## GaN, B substituting for Ga next to F substituting for N, charge +1, spin 1/2, about C1 symmetry, nucleus: Ga with 4 N at 1.93 to 1.96 Å, 3.15 Å from the atom with the most spin
DD-PBE0 on HSE06 geometries results
remark: this charge is never the stable one; the isotropic part lacks core polarization
A_iso(⁶⁹Ga): 91.5 MHz
anisotropic part (A∥ − a_iso)/2 of the ⁶⁹Ga hyperfine interaction: 3.54 MHz